{"compound": "amorphous HfO2 with 6.7 OH per nm²", "system": "reaction AsH3 → AsH2* + H* (with the H going to the surface's O), 1.19 nm² cell", "method": "optB88-vdW//r²SCAN+rVV10", "remark": "not checked against measurements; one patch of a glass that a learned potential made; other bonds change too", "adsorbed-product state energy with respect to the isolated reactants [eV]": 0.23}
{"compound": "surface reaction AlH3Cl* → AlH3* + Cl* on the Al-terminated γ-TiAl(110) surface", "method": "r²SCAN+rVV10//rev-vdW-DF2", "remark": "this method puts whole depositions too far uphill; a bond is so stretched that an adsorbate may be little more than its pieces; the slab's lower magnetic state isn't used", "energy of reaction with all species adsorbed separately [eV]": 0.70}
{"compound": "scission of surface-bound COH into surface-bound OH and a carbon adatom on the Al/Co termination of CoAl(110)", "method": "r²SCAN+rVV10//rev-vdW-DF2", "remark": "not checked against measurements; the slab's lower magnetic state isn't used", "energy of reaction with all species adsorbed separately [eV]": -0.42}
{"compound": "IrI3(a) → IrI2(a) + I(a) on the Ir(111) facet", "method": "RPBE//rev-vdW-DF2", "remark": "this method puts whole depositions too far uphill", "energy of reaction with all species adsorbed separately [eV]": -0.01}
{"compound": "amorphous SiO2 with 4.1 OH per nm²", "system": "reaction [C2H3O2]* + CoCp2 → C5H5* + [C2H3O2]Co(C5H5) (CoCp2 = bis(cyclopentadienyl)cobalt) at a full inhibitor layer of acetic acid (bound by AcOH + OH* → C2H3O2* + H2O; 3.4 per nm²), less one molecule per cell,, 1.45 nm² cell", "method": "r²SCAN+rVV10", "remark": "not checked against measurements; one patch of a glass that a learned potential made; the slab has a lower form", "ΔE, separated reactants → separated products [eV]": 1.59}
{"compound": "CH3C(N)NC(CH2)CH2_ad → CH2C(CH2)NC(CH2)N_ad + H_ad on δ-Ni2Si (100) (Ni-terminated, axes b < a < c)", "method": "rev-vdW-DF2", "remark": "not checked against measurements", "energy of reaction with all species adsorbed separately [eV]": 0.80}
{"compound": "reaction Ru(CH3)Cp(CO)2* → Ru(cyclo[CCHCHCHCH])(CH3)(CO)2* + H* on Ru(0001)", "method": "RPBE//rev-vdW-DF2", "remark": "this method puts whole depositions too far uphill", "energy of reaction with all species adsorbed separately [eV]": -1.12}
{"compound": "a-TiO2", "system": "reaction Ti-O + H2O → Ti-OH + H-O of one molecule with one Ti-O bond, single reaction site picked for a low TS: breaking bond 1.92 Å, first shell of attacked Ti 5 O, first shell of leaving O 3 Ti, angles to the bond at leaving atom 105° and 114°", "method": "PBE0-D3(BJ) on r²SCAN+rVV10 geometries", "remark": "the same calculation in r2SCAN+rVV10 missed its lab check on reaction energies; a learned potential made the glass; other bonds change too; the search is unsure in glasses with a metal; the attacked bond doesn't fully break", "energy of the product minus that of the free molecule plus the empty glass [eV]": -0.53}
{"compound": "a-MgSiO3", "system": "reaction Si-O + HF → Si-F + H-O of one molecule with one Si-O bond, for one 1.59 Å Si–O bond chosen for a low-energy transition state, attacked Si bonded to 4 O, leaving O bonded to 1 Si and 2 Mg at 90° and 135° to that bond", "method": "rev-vdW-DF2 on r²SCAN+rVV10 geometries", "remark": "the same calculation in r2SCAN+rVV10 missed its lab check on reaction energies; a learned potential made the glass; other bonds change too; the search is unsure in glasses with a metal; the attacked bond doesn't fully break; counted from a lower form of the glass", "energy of the product minus that of the free molecule plus the empty glass [eV]": -0.24}
{"compound": "Mo(110) with 0.9 F per nm² on its terrace", "system": "etch step *MoO + *F → MoOF(g) (the Mo is an adatom, and takes F from the terrace), 1.12 nm² cell", "method": "RPBE//r²SCAN+rVV10", "remark": "not checked against measurements; the open-shell product is less sure", "ΔE to the separated products [eV]": 3.61, "E_des of the gaseous product [eV]": 4.05, "desorption energy of the gaseous product from its lowest adsorbed form found [eV]": 4.37}
{"compound": "clean (111) surface of copper", "system": "reaction Ru(EtCp)2 → C14H17Ru* + H* (by C-H scission; Ru(EtCp)2 = bis(ethylcyclopentadienyl)ruthenium) at a full inhibitor layer of hexafluoroacetylacetone (enol) (bound by Hhfac → C5HO2F6* + ½ H2; 2.7 per nm²), less one molecule per cell,, lateral cell area: 1.48 nm²", "method": "r²SCAN+rVV10", "remark": "not checked against measurements; the inhibitors move aside, over an unknown barrier", "adsorbed-product state energy with respect to the isolated reactants [eV]": -0.91}
{"compound": "Rh(CH2CHCH2)(a) → Rh(CH2CHCH)(a) + H(a) on the Rh(211) facet", "method": "rev-vdW-DF2", "remark": "this method puts whole depositions too far uphill", "energy of reaction with all species adsorbed separately [eV]": -0.03}
{"compound": "aluminum–ligand bond scission Al(CH3CH(CH2)CH3)F2* → AlF2* + CH3CH(CH2)CH3* on Al/Ir-terminated IrAl(110)", "method": "RPBE//rev-vdW-DF2", "remark": "this method puts whole depositions too far uphill", "energy of reaction with all species adsorbed separately [eV]": -0.06}
{"compound": "Langmuir–Hinshelwood step N(CH3)2* + N2H4* → HN(CH3)2* + NH2NH* on W(110)", "method": "RPBE//rev-vdW-DF2", "remark": "not checked against measurements", "energy of reaction with all species adsorbed separately [eV]": -0.73}
{"compound": "reaction Sc(cyclo[CCHCHCHCH])Cp2* → ScCp2* + cyclo[CCHCHCHCH]* on Al/Sc-terminated Al3Sc(111)", "method": "r²SCAN+rVV10//rev-vdW-DF2", "remark": "this method puts whole depositions too far uphill; the surface itself rearranges", "energy of reaction with all species adsorbed separately [eV]": 0.15}
{"compound": "N loss from CH2N* to give CH2* and N* on N/Ti-terminated TiN(100)", "method": "rev-vdW-DF2", "remark": "not checked against measurements", "energy of reaction with all species adsorbed separately [eV]": 1.91}
{"compound": "dissociation of adsorbed SiBr2N(CH3)2 into adsorbed N(CH3)2 and SiBr2 on the Si-terminated Mo3Si(110) surface", "method": "optB88-vdW//rev-vdW-DF2", "remark": "not checked against measurements", "energy of reaction with all species adsorbed separately [eV]": 0.31}
{"compound": "reaction CNH* → NH* + C* on Mo/Si-terminated tetragonal MoSi2(110)", "method": "rev-vdW-DF2", "remark": "not checked against measurements", "energy of reaction with all species adsorbed separately [eV]": -1.08}
{"compound": "bixbyite In2O3(111) after fluorination to 3.4 bridging F atoms per nm²", "system": "etch step *InF + *O + HF(g) + H2O(g) → *InF-F + *O-H + H2O(g) (HF splitting its H-F bond over InF and O, with H2O as the proton's relay), at a site with one In that starts bonded to O at 2.15, O at 2.16, O at 2.20, O at 2.25, O at 2.27 and F at 2.28 Å, 1.78 nm² cell", "method": "HSE06-D3(BJ)//r²SCAN+rVV10", "remark": "not checked against measurements; other bonds change too; the path is probably at a poor site; the product isn't quite the equation's", "E(separated products) − E(separated reactants) [eV]": -1.09, "reaction energy ΔEr (free reactants to adsorbed products, desorption excluded) [eV]": -1.53, "desorption energy of the gas-phase product [eV]": 0.45}
{"compound": "SiCH3* -> CH3* + Si* on TaSi2(10-12) with Si termination", "method": "r²SCAN+rVV10//rev-vdW-DF2", "remark": "not checked against measurements", "energy of reaction with all species adsorbed separately [eV]": 0.22}
{"compound": "Cu2O(100) with 5.6 bridging OH per nm² (a model of copper's native oxide)", "system": "reaction O-H* + Ru(EtCp)(dmpd) → O-Ru(dmpd)* + EtCpH (Ru(EtCp)(dmpd) = (2,4-dimethylpentadienyl)(ethylcyclopentadienyl)ruthenium), 1.43 nm² cell", "method": "HSE06-D3(BJ)//r²SCAN+rVV10", "remark": "not checked against measurements", "adsorbed-product state energy with respect to the isolated reactants [eV]": 0.41, "ΔE, separated reactants → separated products [eV]": 1.56, "ΔE_rxn (separated reactants → separated products, surface annealed) [eV]": 1.26, "by-product desorption energy [eV]": 1.15}
{"compound": "reaction Ni(CH2CHCH)* → Ni* + CH2CHCH* on Al/Ni-terminated NiAl(110) precovered with 6.4 Al(CH3) per nm²", "system": "simulation cell of 0.94 nm² in the surface plane", "method": "optB88-vdW//rev-vdW-DF2", "remark": "this method puts whole depositions too far uphill; the layer rearranges into a higher form than its reference, and a lower one may exist; an adsorbed state may be short-lived", "energy of reaction with all species adsorbed separately [eV]": -0.24}
{"compound": "Re(0001) with 8.6 O per nm² on its terrace", "system": "etch step *ReO2 + *O → ReO3(g) (the Re is an adatom, and takes O from the terrace), 1.05 nm² cell", "method": "r²SCAN+rVV10", "remark": "not checked against measurements", "reaction energy to the adsorbed products, before desorption [eV]": 0.85, "reaction energy to the adsorbed product in its lowest form found [eV]": 0.76}
{"compound": "SiHF2* → SiHF* + F* on the Si/Ti-terminated C54-TiSi2(131) surface (lattice parameters a < b < c)", "method": "rev-vdW-DF2", "remark": "not checked against measurements", "energy of reaction with all species adsorbed separately [eV]": -0.36}
{"compound": "clean Si(001)-2x1", "system": "reaction SnCl2(g) → SnCl2* (addition to dangling bonds; the Sn atom bridges the two sites) at the two atoms of one dimer (bare Ge and bare Ge), 2.36 nm² slab cell", "method": "HSE06-D3(BJ)//r²SCAN+rVV10", "remark": "not checked against measurements", "product energy referenced to the separated reactants [eV]": -1.19}
{"compound": "reaction Al(C2H5)(Cp)* → Al(Cp)* + C2H5* on Al-terminated Al3Ti(110)", "method": "r²SCAN+rVV10//rev-vdW-DF2", "remark": "this method puts whole depositions too far uphill", "energy of reaction with all species adsorbed separately [eV]": -0.05}
{"compound": "surface reaction cyclo[C(CH2CH3)(SiI2)CHCHCHCH]* → cyclo[C(CH2CH3)(SiI)CHCHCHCH]* + I* over the Si-terminated (111) plane of NiSi2", "method": "optB88-vdW//rev-vdW-DF2", "remark": "not checked against measurements", "energy of reaction with all species adsorbed separately [eV]": -0.54}
{"compound": "otherwise adsorbate-free GaAs(110) surface", "system": "reaction CH3* + H* → CH4(g) (recombinative desorption) at two top atoms that surface each other across a trough (Ga-CH3 and As-H), 1.35 nm² slab cell", "method": "RPBE//r²SCAN+rVV10", "remark": "not checked against measurements", "E_rxn to fully separated products [eV]": -1.08, "reaction energy to the adsorbed products, before desorption [eV]": -0.94, "product desorption energy [eV]": -0.15}
{"compound": "amorphous Si3N4 with 4.3 F and 4.3 NH per nm²", "system": "etch step (*N)SiF3 + HF(g) → *NH + SiF4(g) (HF breaking the last Si-N back bond; once the site has reacted with 2 HF), at the Si that starts bonded to F at 1.57, F at 1.58, F at 1.58 and N at 1.67 Å, whose 1.67 Å bond breaks, 1.16 nm² cell", "method": "HSE06-D3(BJ)//r²SCAN+rVV10", "remark": "not checked against measurements; its edge-sharing tetrahedra may be unusually reactive; one patch of a glass that a learned potential made; one site of one small amorphous model; the surface is metastable, as it has a lower form", "E(separated products) − E(separated reactants) [eV]": -0.30, "reaction energy ΔEr (free reactants to adsorbed products, desorption excluded) [eV]": -0.64, "desorption energy of the gas-phase product [eV]": 0.34}
{"compound": "amorphous hydrogenated silicon nitride (SiN:H) with 20 atomic percent hydrogen (simulation cell Si44N62H26)", "system": "reaction Si-H + HF → Si-F + H2 of one molecule with one Si-H bond, attack at a single representative 1.47 Å bond, on a four-coordinate Si with H at 1.47 Å and N at 1.72, 1.75 and 1.85 Å, departing H bound to 1 Si", "method": "r²SCAN+rVV10", "remark": "this method missed its lab check on reaction energies; the glass is a bond-switching model", "ΔE_rxn (vs. free molecule + empty glass, by-product removed to the gas phase, negative = favourable) [eV]": -1.42}
{"compound": "Si(100)-(2×1) passivated with one F per dimer atom (two per dimer)", "system": "etch step (*Si)2(*SiF)Si• + F2(g) → (*Si)2(*SiF)SiF + F(g) (the dangling bond taking F from F2), lateral cell area of 1.18 nm²", "method": "rev-vdW-DF2//r²SCAN+rVV10", "remark": "not checked against measurements; other bonds change too", "E_rxn, isolated reactants to isolated products [eV]": -3.56}
{"compound": "H transfer from adsorbed CpH to the Co/Si-terminated CoSi(100) surface to form adsorbed Cp", "method": "optB88-vdW//rev-vdW-DF2", "remark": "not checked against measurements", "energy of reaction with all species adsorbed separately [eV]": 0.10}